Simulation summary

According to rev-vdW-DF2, CH$_{2}$OH on Ni(111) (remark: this method missed its lab check) has a formation energy relative to CH$_{4}$(g), H$_{2}$O(g) and H$_{2}$(g) of 1.19 eV.

At the optB88-vdW//rev-vdW-DF2 level, CH$_{2}$NC/RhAl(110) with mixed Al/Rh termination (remark: the same calculation in rev-vdW-DF2 missed its lab check) shows a formation energy relative to CH$_{4}$(g), NH$_{3}$(g) and H$_{2}$(g) of 3.54 eV.

According to DFT-LDA, wurtzite AlN doped with 33.3% La on the cation sites ((0001) film, +2% biaxial strain, one Al$_{32}$La$_{16}$N$_{48}$ SQS) (remark: the same calculation in r2SCAN+rVV10 missed its lab check) has an electromechanical coupling coefficient k_t² of 6.1 %.

At the ωB97X-D3(BJ) level, gaseous MoOCl(OEt)⁻ (doublet, anion of: chloro(ethoxo)oxomolybdenum) shows a Hirshfeld spin density on Cl of 0.06 and a net Hirshfeld spin of the OC2H5 fragment of 0.05.

At the HSE06 on r²SCAN+rVV10 geometries level, a free-standing (100) film of 6 cation layers cut from antipolar orthorhombic (Pbca) Hf0.5Zr0.5O2 (indexed on a 10.0 × 5.2 × 5.1 Å cell, Hf and Zr in alternate planes, with 4 H2O taken up on each face per 27 Å² cell) (remark: not checked against measurements; some molecules are loosely bound and turn easily; sensitive to the arrangement of H) shows a magnitude of the vacuum potential step across the slab of 0.01 eV and a change in ionization potential relative to the bare film (from the bulk VBM, averaged over both surfaces) of 0.19 eV.

At the ωB97M-V without VV10//ωB97X-D3(BJ) level, gaseous AlHCl (name: chlorohydridoaluminium) shows a molecular dipole moment of 1.67 D.

According to ωB97X-D3(BJ), the gas-phase abstraction Cu(iPr-amd) + Cl → Cu(CH3CH(CH3)NC(CH3)NC(CH3)CH3) + HCl (iPr-amd: N,N'-diisopropylacetamidinate) has a ΔS$_{rxn}$ at 298 K and 1 bar of 18.4 J/(mol K) and a zero-point vibrational energy contribution to the heat of reaction of -15.7 kJ/mol.

At the RPBE//r²SCAN+rVV10 level, the etch step *Al + *OH + HCl(g) → *Al-Cl + H2O(g) (HCl turning OH into H2O; once the site has reacted with 1 HCl) on bare α-Al2O3(0001) (1.37 nm² cell) (remark: not checked against measurements; a barrierless path may exist; the barrier may be largely the molecule's release from another site) shows an activation energy from the adsorbed state of 0.48 eV, a transition state energy with respect to the separated reactants of 0.04 eV, an E$_{TS}$ − E$_{products}$(ads) of 0.85 eV and an overall barrier including desorption (largest rise from any state to a later one) of 0.64 eV.

According to B2GP-PLYP-D3(BJ)//ωB97X-D3(BJ), the gas-phase dissociative electron attachment e⁻ + InEt3 → InEt2 + C2H5⁻ (remark: not checked against measurements) has a 0 K thermochemical threshold energy of 2.73 eV.

According to transition-state theory on rev-vdW-DF2//r²SCAN+rVV10, the reaction Si-H* + SiH3Cl → Si-SiH3* + HCl on silicon (100) surface, 2×1 dimer reconstruction, with one hydrogen atom on each dimer atom (surface cell area 1.18 nm², p = 10 Pa) (remark: this method missed its lab check on sticking probabilities; with estimated vibrations) has a base-10 logarithm of the unimolecular rate constant from the adsorbed state in s⁻¹ at 250 °C of -3.2.

According to transition-state theory on r²SCAN+rVV10, the reaction Hf(NMe2)4 → Hf(NMe2)3* + NMe2* (Hf(NMe2)4 = tetrakis(dimethylamido)hafnium) at a full inhibitor layer of 2,2,6,6-tetramethyl-3,5-heptanedione (enol) (bound by Hthd → C11H19O2* + ½ H2; 1.3 per nm²) on clean Cu(111) (surface cell area 1.48 nm², p = 10 Pa) (remark: not checked against measurements; no saddle was found; the inhibitors move aside, over an unknown barrier; the product can fall back, so it assumes a further step that takes 1 s; the products lie above the transition state; with estimated vibrations) has a log₁₀ of the net reaction rate per surface site (s⁻¹) at 150 °C, side reactions ignored of -23.4, a log₁₀ of the net reaction rate per surface site (s⁻¹) at 250 °C, side reactions ignored of -22.4 and a log₁₀ of the net reaction rate per surface site (s⁻¹) at 350 °C, side reactions ignored of -21.8.

According to HISS + one-dimensional multiphonon theory with HSE06 coupling, an interstitial C atom (C$_{\mathrm{i}}$) in beta-Si$_{3}$N$_{4}$ (P6$_{3}$/m) (μ$_{tot}$(q = +1) = 1 μB, μ$_{tot}$(q = 0) = 2 μB, q = 0 in a metastable atomic configuration) (remark: one vibration describes it poorly; from an extrapolated curve; near or past the s-wave limit, so it only shows fast capture; such values missed their lab check badly, and real capture can be far faster) has a σ$_{n}$(T = 300 K) for direct multiphonon capture of an electron at a defect of charge +1 of 7.7e-13 cm².